Computed values

Q: What does MACE-MPA-0 (machine-learned potential) give for TaSi4C5 (P3m1)?
A: The stiffness matrix element C44 is 74.69 GPa, the Poisson's ratio (Voigt–Reuss–Hill average) is 0.279, the longitudinal sound velocity vl (polycrystalline) is 8.028 km s⁻¹, the transverse sound velocity vt of the polycrystalline aggregate is 4.442 km s⁻¹ and the Debye temperature from elastic constants is 656.1 K.

Q: What does HSE06 give for Hf2NiSn3 (R-3m)?
A: The stiffness matrix element C44 is 39.62 GPa, the Poisson's ratio (Voigt–Reuss–Hill average) is 0.326, the longitudinal sound velocity vl (polycrystalline) is 3.999 km s⁻¹, the transverse sound velocity vt of the polycrystalline aggregate is 2.034 km s⁻¹ and the Debye temperature from elastic constants is 250.8 K.

Task: estimate the PBEsol result for Mg3Hg3Se5Te (P3m1).
Answer: stiffness matrix element C44 11.88 GPa, Poisson's ratio (Voigt–Reuss–Hill average) 0.370, longitudinal sound velocity vl (polycrystalline) 3.323 km s⁻¹, transverse sound velocity vt of the polycrystalline aggregate 1.509 km s⁻¹ and Debye temperature from elastic constants 166.0 K

Q: What does PET-MAD-S 1.6 (machine-learned potential) give for CaTiPt2In (I-4m2)?
A: The stiffness matrix element C44 is 25.60 GPa, the Poisson's ratio (Voigt–Reuss–Hill average) is 0.376, the longitudinal sound velocity vl (polycrystalline) is 3.820 km s⁻¹, the transverse sound velocity vt of the polycrystalline aggregate is 1.703 km s⁻¹ and the Debye temperature from elastic constants is 208.1 K.

Q: What does SevenNet-l3i5 (machine-learned potential) give for BaCu2BP (I4mm)?
A: The stiffness matrix element C44 is 34.15 GPa, the Poisson's ratio (Voigt–Reuss–Hill average) is 0.306, the longitudinal sound velocity vl (polycrystalline) is 4.233 km s⁻¹, the transverse sound velocity vt of the polycrystalline aggregate is 2.237 km s⁻¹ and the Debye temperature from elastic constants is 284.9 K.

Task: estimate the optB88-vdW result for Sn2GeS2Se4 (P3m1).
Answer: stiffness matrix element C44 8.65 GPa and Poisson's ratio (Voigt–Reuss–Hill average) 0.289

Task: estimate the PBEsol result for LiRuSb2O6 (R3).
Answer: stiffness matrix element C44 48.04 GPa, Poisson's ratio (Voigt–Reuss–Hill average) 0.282, longitudinal sound velocity vl (polycrystalline) 4.451 km s⁻¹, transverse sound velocity vt of the polycrystalline aggregate 2.453 km s⁻¹ and Debye temperature from elastic constants 354.9 K

Q: What does PET-OMat-S (machine-learned potential) give for YRh2PtB (P4/mmm)?
A: The stiffness matrix element C44 is 46.82 GPa, the Poisson's ratio (Voigt–Reuss–Hill average) is 0.329, the longitudinal sound velocity vl (polycrystalline) is 4.982 km s⁻¹, the transverse sound velocity vt of the polycrystalline aggregate is 2.516 km s⁻¹ and the Debye temperature from elastic constants is 339.4 K.

Q: What does PET-OMat-S (machine-learned potential) give for ordered Sr0.5Ca0.5W0.5Mo0.5O4 (I-4)?
A: The stiffness matrix element C44 is 26.32 GPa, the Poisson's ratio (Voigt–Reuss–Hill average) is 0.314, the longitudinal sound velocity vl (polycrystalline) is 4.528 km s⁻¹, the transverse sound velocity vt of the polycrystalline aggregate is 2.358 km s⁻¹ and the Debye temperature from elastic constants is 323.1 K.

Task: estimate the PET-OMat-S (machine-learned potential) result for NiAu2In4 (R-3m).
Answer: stiffness matrix element C44 26.20 GPa, Poisson's ratio (Voigt–Reuss–Hill average) 0.392, longitudinal sound velocity vl (polycrystalline) 2.924 km s⁻¹, transverse sound velocity vt of the polycrystalline aggregate 1.231 km s⁻¹ and Debye temperature from elastic constants 147.2 K

Task: estimate the PBEsol result for TaRhPb (F-43m).
Answer: stiffness matrix element C44 60.79 GPa, Poisson's ratio (Voigt–Reuss–Hill average) 0.342, longitudinal sound velocity vl (polycrystalline) 4.268 km s⁻¹, transverse sound velocity vt of the polycrystalline aggregate 2.092 km s⁻¹ and Debye temperature from elastic constants 258.2 K

Task: estimate the MACE-MPA-0 (machine-learned potential) result for Sr2MgZnN (P4/mmm).
Answer: stiffness matrix element C44 30.12 GPa, Poisson's ratio (Voigt–Reuss–Hill average) 0.219, longitudinal sound velocity vl (polycrystalline) 4.444 km s⁻¹, transverse sound velocity vt of the polycrystalline aggregate 2.667 km s⁻¹ and Debye temperature from elastic constants 303.6 K